Simulation summary

Calculations on TiAgAl2 in P4/mmm with PBEsol+DMFT yield a largest long-lived d-shell local moment in the paramagnetic state of 0.221 Bohr magnetons and a maximum equal-time d-shell moment of 1.630 Bohr magnetons.

With PBEsol+DMFT, we obtain for Fe5CoPdPt3 in Pmm2 a largest long-lived d-shell local moment in the paramagnetic state of 2.735 Bohr magnetons and a maximum equal-time d-shell moment of 2.903 Bohr magnetons.

With PBEsol+DMFT, we obtain for NiAu in P4/nmm a largest long-lived d-shell local moment in the paramagnetic state of 0.379 Bohr magnetons, a maximum equal-time d-shell moment of 1.023 Bohr magnetons and a mass enhancement factor of 2.534.

Calculations on Hf2ZrTi5N8 in R3m with PBEsol+DMFT yield a largest long-lived d-shell local moment in the paramagnetic state of 0.098 Bohr magnetons and a maximum equal-time d-shell moment of 1.431 Bohr magnetons.

Calculations on CrFe4Al6 in Immm with PBEsol+DMFT yield a largest long-lived d-shell local moment in the paramagnetic state of 3.358 Bohr magnetons and a maximum equal-time d-shell moment of 3.595 Bohr magnetons.

With PBEsol+DMFT, we obtain for NbW2Ta in Immm a largest long-lived d-shell local moment in the paramagnetic state of 0.065 Bohr magnetons, a maximum equal-time d-shell moment of 1.706 Bohr magnetons and a mass enhancement factor of 1.023.

With PBEsol+DMFT, we obtain for Ag2V3S6Te in P-62m a largest long-lived d-shell local moment in the paramagnetic state of 0.302 Bohr magnetons, a maximum equal-time d-shell moment of 1.828 Bohr magnetons and a mass enhancement factor of 1.336.

Calculations on Mg2Sc2Co in I4/mmm with PBEsol+DMFT yield a largest long-lived d-shell local moment in the paramagnetic state of 0.533 Bohr magnetons, a maximum equal-time d-shell moment of 1.497 Bohr magnetons and a mass enhancement factor of 1.530.

Calculations on the Co3Al4(0001) surface in R-3m (6.4 Å thick layer) with PBEsol+DMFT yield a largest long-lived d-shell local moment in the paramagnetic state of 0.146 Bohr magnetons, a maximum equal-time d-shell moment of 1.323 Bohr magnetons and a mass enhancement factor of 1.245.

Calculations on MgMo2Si2 in P4/mbm with PBEsol+DMFT yield a largest long-lived d-shell local moment in the paramagnetic state of 0.057 Bohr magnetons, a maximum equal-time d-shell moment of 1.679 Bohr magnetons and a mass enhancement factor of 1.092.

Calculations on Zn at the Al position (Zn_Al) in ScFe2Al4 in I4/mmm (substitution level 1/16) with PBEsol+DMFT yield a largest long-lived d-shell local moment in the paramagnetic state of 1.236 Bohr magnetons and a maximum equal-time d-shell moment of 2.058 Bohr magnetons.

With PBEsol+DMFT, we obtain for ScNiAlN in P4/nmm a largest long-lived d-shell local moment in the paramagnetic state of 0.067 Bohr magnetons, a maximum equal-time d-shell moment of 0.945 Bohr magnetons and a mass enhancement factor of 1.182.

With PBEsol+DMFT, we obtain for P substituting for O (5-fold site) in perovskite YTiO3 in Pnma (1 in 24) a largest long-lived d-shell local moment in the paramagnetic state of 0.900 Bohr magnetons and a maximum equal-time d-shell moment of 1.390 Bohr magnetons.

Calculations on NaCoNi2O6 in C2/m with PBEsol+DMFT yield a largest long-lived d-shell local moment in the paramagnetic state of 0.044 Bohr magnetons and a maximum equal-time d-shell moment of 1.184 Bohr magnetons.

Calculations on a neutral Pd-on-Co antisite defect (Pd_Co) in CaCoPdGe2 in I-4m2 (25-atom host supercell) with PBEsol+DMFT yield a largest long-lived d-shell local moment in the paramagnetic state of 0.491 Bohr magnetons and a maximum equal-time d-shell moment of 1.477 Bohr magnetons.

Calculations on the LaNiGe3(100) surface in I4mm (8.7 Å thick layer) with PBEsol+DMFT yield a largest long-lived d-shell local moment in the paramagnetic state of 0.031 Bohr magnetons, a maximum equal-time d-shell moment of 0.988 Bohr magnetons and a mass enhancement factor of 1.066.

With PBEsol+DMFT, we obtain for Ti2TaFe in I4/mmm a largest long-lived d-shell local moment in the paramagnetic state of 0.438 Bohr magnetons, a maximum equal-time d-shell moment of 1.742 Bohr magnetons and a mass enhancement factor of 1.312.

Calculations on Fe3CoNi12 in P4/mmm with PBEsol+DMFT yield a largest long-lived d-shell local moment in the paramagnetic state of 2.545 Bohr magnetons and a maximum equal-time d-shell moment of 2.759 Bohr magnetons.

With PBEsol+DMFT, we obtain for NbCuTe2 in P2_1/m a largest long-lived d-shell local moment in the paramagnetic state of 0.114 Bohr magnetons, a maximum equal-time d-shell moment of 1.732 Bohr magnetons and a mass enhancement factor of 1.092.

With PBEsol+DMFT, we obtain for CuFeCoGe2 in Pmma a largest long-lived d-shell local moment in the paramagnetic state of 0.481 Bohr magnetons, a maximum equal-time d-shell moment of 1.767 Bohr magnetons and a mass enhancement factor of 1.507.

With PBEsol+DMFT, we obtain for Mn at the Hf position (Mn_Hf) in Th3P4-type hafnium(IV) nitride (doped with 4.17% manganese) a largest long-lived d-shell local moment in the paramagnetic state of 3.285 Bohr magnetons and a maximum equal-time d-shell moment of 3.505 Bohr magnetons.

Calculations on CoNi2Cu in P4/mmm with PBEsol+DMFT yield a largest long-lived d-shell local moment in the paramagnetic state of 1.070 Bohr magnetons, a maximum equal-time d-shell moment of 1.674 Bohr magnetons and a mass enhancement factor of 2.437.

With PBEsol+DMFT, we obtain for Fe2Ir4GaAl in P4/mmm a largest long-lived d-shell local moment in the paramagnetic state of 2.886 Bohr magnetons and a maximum equal-time d-shell moment of 3.029 Bohr magnetons.

With PBEsol+DMFT, we obtain for Mn3PtS8 in R-3m a largest long-lived d-shell local moment in the paramagnetic state of 3.230 Bohr magnetons and a maximum equal-time d-shell moment of 3.455 Bohr magnetons.

With PBEsol+DMFT, we obtain for Hf2ZrTiO8 in P-42m a largest long-lived d-shell local moment in the paramagnetic state of 0.000 Bohr magnetons and a maximum equal-time d-shell moment of 1.179 Bohr magnetons.

With PBEsol+DMFT, we obtain for delta-Al3Ni2 a largest long-lived d-shell local moment in the paramagnetic state of 0.007 Bohr magnetons, a maximum equal-time d-shell moment of 0.938 Bohr magnetons and a mass enhancement factor of 1.101.

With PBEsol+DMFT, we obtain for the AgCuF3(100) surface in Pnma (5.5 Å thick layer) a largest long-lived d-shell local moment in the paramagnetic state of 0.953 Bohr magnetons and a maximum equal-time d-shell moment of 0.983 Bohr magnetons.

Calculations on LaNiO2 in P4/mmm with PBEsol+DMFT yield a largest long-lived d-shell local moment in the paramagnetic state of 0.816 Bohr magnetons and a maximum equal-time d-shell moment of 1.083 Bohr magnetons.

Calculations on CuAgO2 in I4_122 with PBEsol+DMFT yield a largest long-lived d-shell local moment in the paramagnetic state of 0.355 Bohr magnetons, a maximum equal-time d-shell moment of 0.867 Bohr magnetons and a mass enhancement factor of 1.483.

With PBEsol+DMFT, we obtain for TiPtAu in I4mm a largest long-lived d-shell local moment in the paramagnetic state of 0.106 Bohr magnetons, a maximum equal-time d-shell moment of 1.570 Bohr magnetons and a mass enhancement factor of 1.119.

Calculations on a neutral Ti vacancy in TiVN in P3m1 (27-atom cell) with PBEsol+DMFT yield a largest long-lived d-shell local moment in the paramagnetic state of 0.419 Bohr magnetons and a maximum equal-time d-shell moment of 1.905 Bohr magnetons.

Calculations on a neutral vacant Co site (Va_Co) in Ti2Ir2CoCuAl2 in P-4m2 (32-atom host supercell) with PBEsol+DMFT yield a largest long-lived d-shell local moment in the paramagnetic state of 0.728 Bohr magnetons and a maximum equal-time d-shell moment of 1.564 Bohr magnetons.